Computed values

Sr4Sb3 [I-43d] by r²SCAN+rVV10 => real part of the dielectric function at 633 nm 7.8, ε2 at 633 nm 0.19
trigonal ZrMo2O8 [P-31c] by r²SCAN+rVV10 => hydrostatic pressure coefficient of the energy gap -7.5 meV/GPa, calculated V(dE_g/dV) 0.21 eV, calculated volume deformation potential of the minimum direct band gap -0.16 eV, bulk modulus 27.4 GPa [measured: bulk modulus 17 GPa (α)]
KGd2CuSe4 [Cmcm] by r²SCAN+rVV10 => electron effective mass mn* (density of states) 1.1 m_0, effective conduction band density of states (300 K) 3e+19 per cm³, E(next same-spin CB) − E(lowest CB) 0.00 eV, hole effective mass 0.82 m_0, effective hole mass for density of states calculations 1.1 m_0, effective valence band density of states (300 K) 2.9e+19 per cm³
BiIn2TaO8 [Cmmm] by r2SCAN => Bader volume averaged over Bi sites 12.9 Å³, Bader volume averaged over In sites 11.4 Å³, Bader volume averaged over Ta sites 9.2 Å³, Bader volume averaged over O sites 13.6 Å³
La2IrPtZn [P4/nmm] by r2SCAN => interband imaginary permittivity ε″ at 3 eV 15, interband imaginary permittivity ε″ at 5 eV 7.4
La2MgPd3Ga4 [P-4m2] by r2SCAN => E_form -0.8 eV/atom
Li3Y(BO3)2 [P21/c] by r2SCAN => E_form -2.8 eV/atom
Ni2Ir [C2/m] by r²SCAN + SOC => anisotropy constant K 24.1 MJ/m³, E_MAE 1.8 meV per magnetic atom, anisotropy field Ba 82 T, magnetic hardness parameter κ 7.47, theoretical (BH)_max 108 kJ/m³, total spin magnetisation (μ₀M_spin) 0.74 T
Ba2CuSnS5 [Cmc21] by r²SCAN+rVV10 => Bader volume averaged over Ba sites 25.7 Å³, Bader volume averaged over Cu sites 13.8 Å³, Bader volume averaged over Sn sites 15.4 Å³, Bader volume averaged over S sites 28.9 Å³
YIrGe [P4/nmm] by r2SCAN => occupation n_4p per Ge atom 3.0, centre of gravity of the occupied Ge 4p states with respect to the Fermi energy -3.57 eV
BaRuPoO6 [P312] by r2SCAN => magnitude of the O quadrupole coupling constant 4.81 MHz, highest NQR transition frequency for O 1.31 MHz
YPd2Ga3 [Cmcm] by r2SCAN => absorption cross section per unit volume of a small sphere in water from 400 to 700 nm 17 μm²/μm³, absorption cross section per unit volume of a small sphere in water from 700 to 1350 nm 5.8 μm²/μm³
MnNi2Pt8 [C2/m] by r2SCAN => E_form -0.2 eV/atom
Rb3Tm3ThTe8 [R-3m] by r²SCAN+rVV10 => CBM effective mass 0.71 m_0
Zr2ZnAs [P21/m] by r2SCAN => plasma energy 3.57 eV, rms Fermi velocity ⟨v_F²⟩^(1/2) 4.61 ×10⁵ m/s, ρ0λ product 18.2 ×10⁻¹⁶ Ω m², ħω_p,min 2.39 eV, Drude plasma energy (maximum over directions) 4.82 eV, figure of merit ρλ along the optimal transport axis 10.0 ×10⁻¹⁶ Ω m²
CrNi9Sn2 [P4/mmm] by r2SCAN => Cr 3d partial density of states at the Fermi level per eV per Cr atom 1.13, Ni 3d partial density of states at the Fermi level per eV per Ni atom 0.69, Sn 5s partial density of states at the Fermi level per eV per Sn atom 0.029, Sn 5p partial density of states at the Fermi level per eV per Sn atom 0.18